Calculated properties

According to SevenNet-0 (machine-learned potential), the scandium aluminum nitride Sc3Al2N5 [C2/m] has a formation energy of -1.59 eV/atom.
At the LDA level, Zn_Ni in fcc Ni (12.5% Zn) shows a density of states within about 0.4 eV of the Fermi level of 1.312 states/eV per atom, a spin polarisation near the Fermi level of -37.03 %, a net spin moment of the cell of 2.904 μB and a largest spin moment on one atom of 0.420 μB.
At the SevenNet-l3i5 (machine-learned potential) level, Pd_Cu in stannite Cu2CdSnTe4 (1 in 8) shows a substitution energy of -0.23 eV.
According to LDA, the (11-20) surface of In2GaAs2Sb [P3m1] (6.6 Å film) has an ionization energy of 5.04 eV.
According to PBEsol, B_C (site 2 of 3) in Zr8C3N5 [Cm] (1 in 9) has a substitution energy of 0.93 eV.
At the PBE level, intermetallic CoCu (11-20) [P-6m2] (7.5 Å film) shows a mean distance to the nearest neighbour of 2.404 Å, a distance between the film's outermost nuclei of 6.261 Å and a shortest distance between two atoms of 2.337 Å.
At the PBEsol level, the (100) face of indium gallium antimonide InGaSb2 [Pmn21] (8.9 Å film) shows an electron affinity of 3.97 eV.
At the MACE-MPA-0 (machine-learned potential) level, the (0001) surface of Ti [P6/mmm] (13.0 Å film) shows a surface energy of 2.39 J/m2. In the lab, Ti (phase not stated) shows a mean surface energy of 1.7 J/m² (high temperature, printed temperature unit doubtful).